BaNi2Sb2 [No. 129] | r2SCAN | volume: 22.0 Å³/atom
KCr2F7 [Imma] | r2SCAN+U | volume: 14.2 Å³/atom